Computed values

Compound & Symmetry & System & Theory & Remark & Result \\
\hline
hexagonal lanthanum(III) oxide & P-3m1 & Sn_La defect, charge -1, atom: Sn with 4 O at 2.19 to 2.30 Å, part of the defect & r²SCAN ΔSCF & such values missed their lab check, which had only other elements & core-level Sn 3d binding-energy shift (relative to Sn on La's site at charge +1) -0.81 eV; initial-state part of the Sn 3d shift (relative to Sn on La's site at charge +1) -0.67 eV; final-state (screening) part of the Sn 3d shift (relative to Sn on La's site at charge +1) -0.14 eV \\
gaseous trimethylborane (BMe3) & - & B atom (bonded to 3 C), isolated molecule & r²SCAN on r²SCAN+rVV10 geometries & - & Bader charge of B (ground state) 1.97 e; Bader charge of B (with the core hole, counting its charge) 0.16 e \\